DFT results

Task: estimate the SOGGA result for Mn6N in C2/m.
Answer: electronic density of states near the Fermi level (within about 0.4 eV) 1.168 states/eV per atom

Task: estimate the rVV10 result for substitutional Br on the Se site (site 4 of 4) in Pt$_5$PdSe$_{12}$ in C2/m, No. 12 (1/24 substitution).
Answer: electronic density of states near the Fermi level (within about 0.4 eV) 0.282 states/eV per atom

Task: estimate the MVS result for a neutral vacancy on the Nb sublattice in NbV$_5$Mo$_2$ in I4/mmm, No. 139 (cell size N$_{atoms}$ = 32).
Answer: electronic density of states near the Fermi level (within about 0.4 eV) 1.266 states/eV per atom

Q: What does DFT-r2SCAN give for a neutral vacancy on the Nb sublattice in NbPtGe in P-6m2, No. 187 (cell size N$_{atoms}$ = 36)?
A: The electronic density of states near the Fermi level (within about 0.4 eV) is 0.537 states/eV per atom.

Task: estimate the r2SCAN+rVV10 result for Ca$_3$Mg$_4$La in P4/mmm, No. 123.
Answer: electronic density of states near the Fermi level (within about 0.4 eV) 0.893 states/eV per atom

Q: What does DFT-HSE06 give for In substituting for Bi (9-fold site) in Ba10Bi4O3 in I4/mmm (1 in 8)?
A: The electronic density of states near the Fermi level (within about 0.4 eV) is 0.320 states/eV per atom.

Task: estimate the DFT-HSE06 result for the neutral H interstitial in Ti$_2$NiAl in P4/mmm, No. 123 (cell size N$_{atoms}$ = 32).
Answer: electronic density of states near the Fermi level (within about 0.4 eV) 0.712 states/eV per atom

Task: estimate the rev-vdW-DF2 result for substitutional B on the N site (next to 4 Ti and 2 Zr) in HfZr$_2$Ti$_3$N$_6$ in P2/m, No. 10 (1/12 substitution).
Answer: electronic density of states near the Fermi level (within about 0.4 eV) 0.397 states/eV per atom